DFT results

Within ωB97X-D3(BJ), gaseous OsO2⁻ (doublet, anion of: osmium dioxide) is found to have a ZPVE of 0.132 eV.